First-principles data

When YRhPdIn (space group F-43m) is calculated with r2SCAN, the cell volume per atom is 18.6 Å^3/atom. We ran r2SCAN on Ca3Pd3Zn (space group Cmcm) and found that its Fermi-level DOS projected onto Ca 3d orbitals (per eV per Ca atom) is 0.29, its Fermi-level DOS projected onto Pd 4d orbitals (per eV per Pd atom) is 0.11 and its Fermi-level DOS projected onto Zn 3d orbitals (per eV per Zn atom) is 0.007.